DFT results

Al3PAs2 (Imm2) by PBEsol -> energy of formation -0.48 eV per atom
RbICl (#2) by SevenNet-0 (machine-learned potential) -> energy of formation -1.42 eV per atom
Sc2V2AsP3O16 (Cm) by r2SCAN -> energy of formation -2.70 eV per atom
Al3BP3As (#25) by PET-OMAD-S (machine-learned potential) -> energy of formation -0.31 eV per atom
Nb2CrMo3 (#166) by HSE06 -> energy of formation 0.26 eV per atom
BaIr2B2 (#139) by PBEsol -> energy of formation -0.49 eV per atom
γ-Mg2GeO4 by PBEsol -> energy of formation -2.45 eV per atom
BeHg3Te2S2 (Amm2) by PET-OMat-S (machine-learned potential) -> energy of formation -0.16 eV per atom
V6Te3Se (#38) by r2SCAN+D3(BJ) -> energy of formation -0.32 eV per atom
LaCu2Au (Cmcm) by PET-OMat-S (machine-learned potential) -> energy of formation -0.35 eV per atom
BaSr3Ni2O8 (#38) by PBEsol -> energy of formation -2.02 eV per atom
Bi2Sb4Se4Te5 (#8), 2D sheet, 1 layer by r2SCAN (remark: doubtful: it includes the strain energy of another functional's geometry) -> energy of formation -0.22 eV per atom
Ta3Mo (#51) by LDA (remark: doubtful: it includes the strain energy of another functional's geometry) -> energy of formation -0.08 eV per atom
NaBiW2O8 (#12) by HSE06 -> energy of formation -1.99 eV per atom
SnGeSi4 (#119) by optB86b-vdW (remark: doubtful: it includes the strain energy of another functional's geometry) -> energy of formation 0.09 eV per atom
Sc6Zn4CdSi (#65) by r2SCAN+D3(BJ) -> energy of formation -0.47 eV per atom
Bi6Se2S4Te3 (#8) by r2SCAN+D3(BJ) -> energy of formation -0.34 eV per atom
TaPd2Cu (#139) by r2SCAN+SOC -> energy of formation -0.32 eV per atom
WPt5Cu4 (P4/mmm) by HSE06 (remark: doubtful: it includes the strain energy of another functional's geometry) -> energy of formation -0.23 eV per atom
BaSbAs2 (#12) by RPA@r2SCAN -> energy of formation -0.74 eV per atom
Hf3NbAg4Ge8 (#107) by r2SCAN -> energy of formation -0.25 eV per atom
Sb2SSeTe (#12) by LDA -> energy of formation -0.24 eV per atom
Sc5Pd4Zn (#123) by HSE06 (remark: doubtful: it includes the strain energy of another functional's geometry) -> energy of formation -0.92 eV per atom
CdGa4O7 (C2/c) by PBEsol -> energy of formation -1.78 eV per atom
Ge3Cl8 (#14) by LDA (remark: doubtful: it includes the strain energy of another functional's geometry) -> energy of formation -0.91 eV per atom
Rb3K2AgSb2 (R-3m) by r2SCAN -> energy of formation -0.53 eV per atom
Fe8Co6MnNi (Fmmm) by PBEsol -> energy of formation 0.02 eV per atom
La2Co2BC3 (#1) by MACE-MPA-0 (machine-learned potential) -> energy of formation -0.35 eV per atom
Sc2TiRu3Si3 (#38) by MACE-MPA-0 (machine-learned potential) -> energy of formation -0.91 eV per atom
CoPt2Cu4 (#71) by WC (remark: doubtful: it includes the strain energy of another functional's geometry) -> energy of formation 0.00 eV per atom
TaNb3P4 (#8) by PBEsol -> energy of formation -1.08 eV per atom
ZnSnO3 (#62) by LAK (remark: doubtful: it includes the strain energy of another functional's geometry) -> energy of formation -1.86 eV per atom